formula  symmetry  case  theory  remark  result
rhombohedral Sc2SeTe  R3m  -  r²SCAN  -  phonon-limited resistivity at 300 K 81.2 μΩ cm
LaHI2  R3m  -  PBEsol+D3  -  lowest optical phonon at the zone centre (negative if imaginary) 76.57 cm⁻¹
rhombohedral TeS2  R-3m  -  LDA  doubtful: it includes the strain energy of another functional's geometry  energy relative to the C2 structure -55.55 meV/atom
triclinic BaSiTe3  P-1  -  LDA  -  computed smallest direct gap 0.790 eV
tetragonal silver zinc gallium sulfide (AgZn2GaS4)  I-42m  -  PET-OMat-S (machine-learned potential)  -  volume 21.1 Å³/atom
orthorhombic sodium potassium bromide (NaK3Br4)  Cmmm  -  AM05  -  mean electronic relative permittivity 2.617; long-wavelength refractive index (mean over directions) 1.618
monoclinic Cu3NCl2I  Pm  -  LDA  -  density of states within about 0.2 eV of the Fermi level 0.669 states/eV per atom; spin polarisation near the Fermi level -20.77 %; largest spin moment on one atom 0.235 μB
orthorhombic Y2S2Se  Immm  using the Sc2S2Se cell parameters  HSEsol  -  computed band gap 1.83 eV